elementary step Ni(PF3)3* → Ni(PF3)2* + PF3* on NiAl(110) with mixed Al/Ni termination by rev-vdW-DF2 (remark: an earlier saddle may be higher) → Ni–P distance in the transition state, breaking bond 3.38 Å, magnitude of the imaginary frequency at the transition state in the rigid-slab approximation 24 cm-1, q_ads(TS), net Bader charge -0.75 e, ZPE correction to Ea,fwd -0.01 eV